optB86b-vdW gives Hf$_{2}$ZnN (R-3m) a D(E) averaged from about 0.2 eV below to about 0.2 eV above E$_{F}$ of 0.418 states/eV per atom and an average Fermi velocity of 4.352 10⁵ m/s.